Hg3AsO4I (Pc, No. 7) was studied in r²SCAN, where its magnetization M equals 0.00 Bohr magnetons per atom.